Computed values

Calculations on a free-standing (001) slab of monoclinic (P21/c) HfO$_{2}$ with 6 cation layers (O → 2 Cl substitution, 1 per 26 Å² on each side) with r²SCAN+rVV10 (remark: not checked against measurements) yield a surface stress f$_{xx}$ (x along the 5.09 Å cell edge, tensile > 0) of -0.30 N/m, a surface stress σ$_{s}$ perpendicular to the 5.09 Å cell vector (negative if compressive) of -4.21 N/m and an unsigned shear surface stress along the cell's 5.09 Å side of 1.60 N/m.